Computed values

| crystal | functional | reactant Ga-Br distance to the leaving group [angstrom] | sum of Wiberg-Mayer bond orders to the leaving ligand | relaxed force constant (1/compliance constant) of the scissile bond [N/m] | Bader charge of the leaving ligand in the reactant [e] | electronic dissociation energy to unrelaxed fragments [kJ/mol] |
|---|---|---|---|---|---|---|
| gas-phase reaction GaCl2Br → GaCl2 + Br | PBE0-D3(BJ) | 2.243 | 1.06 | 229 | -0.46 | 359 |